hexagonal Mg₂RuGa (101̄0) surface (space group P6₃/mmc, #194), 7.5 Å thin film
functional: hybrid DFT (HSE06)
calculated bandgap energy: 0.00 eV

tetragonal Ti₈GaC₄ (space group I4/m, #87), neutral interstitial carbon (Cᵢ), 26-atom supercell, elemental reference states
functional: hybrid DFT (HSE06)
remark: doubtful: it includes the strain energy of another functional's geometry
E_f: -0.48 eV

triclinic Ga₂Al₃N₂P₃ (space group P1, #1), substitutional germanium impurity at the aluminum site (GeAl) (site 2 of 3), 1 of 9 replaced
functional: DFT (r2SCAN)
energy of substitution: 2.38 eV

orthorhombic Co₃Ni (space group Pmmn, #59)
functional: DFT (LDA)
remark: doubtful: it includes the strain energy of another functional's geometry
E_f: 0.01 eV per atom

hexagonal CaMg₆Zn₆ (space group P6/mmm, #191)
functional: TASK
D(E) averaged from about 0.4 eV below to about 0.4 eV above EF: 0.273 states/eV per atom

MgTiZn6 (space group P4/mmm)
functional: vdW-DF2
D(E) averaged from about 0.4 eV below to about 0.4 eV above EF: 0.536 states/eV per atom

tetragonal ordered LiCl₀.₅Br₀.₅ (space group P4̄m2, #115), neutral bromine-on-chlorine antisite defect (BrCl), 32-atom supercell
functional: WC
calculated largest Eg near the Fermi energy: 5.085 eV
calculated gap between the highest occupied and lowest unoccupied levels: 5.085 eV

triclinic Au₃Ag₂In₂ (001) surface (space group P1̄, #2), 6.6 Å thin film
functional: WC
remark: doubtful
work function φ: 3.81 eV

monoclinic ordered Cd₀.₅Zn₀.₅S₀.₈Se₀.₂ (space group Cm, #8), neutral zinc vacancy defect (VZn) (site 5 of 5), 40-atom supercell
functional: DFT-PBEsol
remark: doubtful: the moment doesn't fit the electron count, so bands are partly filled on this k-mesh
total spin magnetic moment of the cell: 0.792 μB
maximum spin magnetic moment on a single atom: 0.121 μB

rhombohedral Hf₈C₅N₃ (space group R3̄m, #166), neutral carbon vacancy defect (VC) (site 1 of 3), 32-atom supercell
functional: HISS
D(E) averaged from about 0.4 eV below to about 0.4 eV above EF: 0.182 states/eV per atom

chalcopyrite silver indium telluride, substitutional tantalum impurity at the silver site (TaAg), x_Ta = 12.5%
functional: DFT-PBEsol
remark: doubtful: the moment doesn't fit the electron count, so bands are partly filled on this k-mesh
total spin magnetic moment of the cell: 0.810 μB
maximum spin magnetic moment on a single atom: 0.440 μB

trigonal TiMo₃C₂N₂ (space group P3m1, #156), substitutional boron impurity at the carbon site (BC) (next to 3 Mo and 3 Ti), 1 of 8 replaced
functional: hybrid DFT (HSE06)
remark: doubtful: it includes the strain energy of another functional's geometry
energy of substitution: 0.80 eV